## lanthanum selenide LaSe₂ [Immm], (010) in-plane biaxial strain of +2.25%
r2SCAN+D3(BJ)-ATM results
strain energy E_s: 7.811 meV atom⁻¹
mean in-plane stress (negative in compression): 1.836 GPa